{"compound": "CaNiRuP2", "space_group": "I-4m2", "method": "r²SCAN", "magnetic moment [μB/atom]": 0.00}
{"compound": "Ba2FeSnO6", "space_group": "P4/mmm", "method": "r²SCAN+U", "bulk modulus [GPa]": 153}
{"compound": "Ca2Ir2Ge", "space_group": "C2/c", "method": "r²SCAN", "wavelength (dip in reflectance) [nm]": 630, "reflectance (dip in reflectance) [%]": 40}
{"compound": "Sr2Au6Zn3", "space_group": "R-3c", "method": "r²SCAN", "states at the Fermi level [per eV per atom]": 0.33}